First-principles data

La₂Ir₂Ni (C2/m), neutral iridium-site vacancy, 30-atom cell, μ_i = μ_i(pure element)
functional: DFT-r2SCAN
defect formation energy: 2.0 eV

TaRu₅Al₄ (P4/mmm), neutral ruthenium on the tantalum site, 40-atom cell, μ_i = μ_i(pure element)
functional: DFT-PBEsol
defect formation energy: 2.2 eV

SrPtH4 (Immm), neutral Pt vacancy, 36-atom cell, from the pure elements
functional: DFT-PBEsol
defect formation energy: 2.8 eV

In₄GaAsSb₄ (R3m), neutral antimony-site vacancy (site 2 of 4), 30-atom cell, μ_i = μ_i(pure element)
functional: PET-MAD-S 1.6 (machine-learned potential)
defect formation energy: 2.5 eV

Cd₅Zn₂Te₇ (R3m), neutral tellurium interstitial, 42-atom cell, μ_i = μ_i(pure element)
functional: DFT-HSE06
remark: doubtful: it includes the strain energy of another functional's geometry
defect formation energy: 1.7 eV

Ba₂CaPt₇B₂ (C2/m), neutral platinum-site vacancy (12-fold site), 36-atom cell, μ_i = μ_i(pure element)
functional: DFT-HSE06
remark: doubtful: it includes the strain energy of another functional's geometry
defect formation energy: 1.9 eV

MoPt₂SiGe₂ (Pmc2₁), neutral germanium-site vacancy (next to 2 Ge, 1 Mo and 5 Pt), 24-atom cell, μ_i = μ_i(pure element)
functional: PET-OMAD-S (machine-learned potential)
defect formation energy: 2.2 eV

Pd2SnSe3 (P-3), neutral Ne interstitial, 36-atom cell, from the pure elements
functional: r2SCAN+SOC
remark: doubtful: it includes the strain energy of another functional's geometry
defect formation energy: 1.6 eV

FePtPdNi (I-4m2), neutral Pt-on-Pd antisite, 32-atom cell, from the pure elements
functional: DFT-r2SCAN
defect formation energy: -0.4 eV

ScNiZn3 (Pm-3m), neutral Zn-on-Ni antisite, 30-atom cell, from the pure elements
functional: DFT-r2SCAN
defect formation energy: 0.2 eV

Pd₉AuSn₂ (P4/mmm), neutral gold on the tin site, 24-atom cell, μ_i = μ_i(pure element)
functional: DFT-PBEsol
defect formation energy: 1.7 eV

Ta₆W₅Ru (Immm), neutral hydrogen at an interstitial site, 24-atom cell, μ_i = μ_i(pure element)
functional: SOGGA
remark: doubtful: it includes the strain energy of another functional's geometry
defect formation energy: -0.1 eV

Ba₃NiSb₂O₉ (P3̄m1), neutral copper at an interstitial site, 30-atom cell, μ_i = μ_i(pure element)
functional: WC
remark: doubtful: it includes the strain energy of another functional's geometry
defect formation energy: 3.0 eV

HfTaTi₂Se₈ (Cm), neutral selenium interstitial, 36-atom cell, μ_i = μ_i(pure element)
functional: MACE-MPA-0 (machine-learned potential)
remark: doubtful: it includes the strain energy of another functional's geometry
defect formation energy: 2.1 eV

MgB₂C₂ (Pnnm), neutral magnesium-site vacancy, 60-atom cell, μ_i = μ_i(pure element)
functional: MS1
remark: doubtful: it includes the strain energy of another functional's geometry
defect formation energy: 2.9 eV

Sc₃RuCoGa₄ (P3), neutral cobalt interstitial, 27-atom cell, μ_i = μ_i(pure element)
functional: BEEF-vdW
remark: doubtful: it includes the strain energy of another functional's geometry
defect formation energy: 1.9 eV

sodium alanate (I4₁/a), neutral sodium-site vacancy, 60-atom cell, μ_i = μ_i(pure element)
functional: DFT (LDA)
remark: doubtful: it includes the strain energy of another functional's geometry
defect formation energy: 4.0 eV

ZrRhZnIn (F4̄3m), neutral rhodium-site vacancy, 32-atom cell, μ_i = μ_i(pure element)
functional: DFT-HSE06
remark: doubtful: it includes the strain energy of another functional's geometry
defect formation energy: 2.5 eV

La₃P₂S (P3̄m1), neutral lanthanum-site vacancy (next to 3 P and 3 S), 54-atom cell, μ_i = μ_i(pure element)
functional: DFT-HSE06
remark: doubtful: it includes the strain energy of another functional's geometry
defect formation energy: 4.3 eV

Y₃Sn₇ (Cmmm), neutral tin-site vacancy (site 1 of 4), Y-rich environment, 30 atoms per supercell
functional: PET-OMAD-S (machine-learned potential)
defect formation energy: -0.2 eV

Ta₃V₃Rh₂ (R32), neutral tantalum on the rhodium site, 32-atom cell, μ_i = μ_i(pure element)
functional: rev-vdW-DF2
remark: doubtful: it includes the strain energy of another functional's geometry
defect formation energy: 1.6 eV

ZrTiCSe (P6̄m2), neutral zirconium interstitial, 32-atom cell, μ_i = μ_i(pure element)
functional: PET-OMat-S (machine-learned potential)
defect formation energy: 7.1 eV

Ga₈Te₄SeS₃ (Pm), neutral gallium interstitial, 32-atom cell, μ_i = μ_i(pure element)
functional: PET-OMat-S+D3(BJ) (machine-learned potential)
defect formation energy: 0.8 eV

Si₅C₇ (Pm), neutral silicon-site vacancy (site 4 of 5), Si-rich environment, 24 atoms per supercell
functional: DFT-PBEsol
defect formation energy: 2.7 eV

Mg₃Zn₅S₅Te₃ (P3m1), neutral oxygen at an interstitial site, 48-atom cell, μ_i = μ_i(pure element)
functional: DFT-PBEsol
defect formation energy: -2.3 eV

TiPt₉Pd₂ (P4/mmm), neutral palladium-site vacancy, 24-atom cell, μ_i = μ_i(pure element)
functional: DFT-r2SCAN
defect formation energy: 0.8 eV

Mg₂Ir₅ZnB₂ (P4/mbm), neutral iridium on the zinc site, 40-atom cell, μ_i = μ_i(pure element)
functional: PET-OMat-S (machine-learned potential)
defect formation energy: 0.9 eV

TaMnFeSn (F4̄3m), neutral iron on the tin site, 32-atom cell, μ_i = μ_i(pure element)
functional: DFT-PBEsol
remark: doubtful: the cells may differ in a second way, such as a distortion that only some of them made, so their differences needn't come from the stated change
defect formation energy: 0.8 eV

Hf₂ZrNbS₈ (Pm), neutral sulfur-site vacancy (site 1 of 8), 24-atom cell, μ_i = μ_i(pure element)
functional: DFT-r2SCAN
remark: doubtful: it includes the strain energy of another functional's geometry
defect formation energy: 3.3 eV

Ca₂CrPO₇ (Cm), neutral oxygen-site vacancy (site 2 of 5), 33-atom cell, μ_i = μ_i(pure element)
functional: DFT-r2SCAN
defect formation energy: 4.6 eV

In₅Al₂N₂P₅ (Imm2), neutral aluminum-site vacancy (next to 4 P), 28-atom cell, μ_i = μ_i(pure element)
functional: DFT-HSE06
remark: doubtful: it includes the strain energy of another functional's geometry
defect formation energy: 4.9 eV

Mn₄FeGe₃ (P3̄1m), neutral manganese-site vacancy (8-fold site), 32-atom cell, μ_i = μ_i(pure element)
functional: DFT-PBEsol
defect formation energy: 0.6 eV